Calculated properties

fourfold vacancy beside Y in HfO2 at Δμ(O) = −4.5 eV; HSE06 (remark: Fermi level 2 eV below the conduction edge); ΔE_form 2.57 eV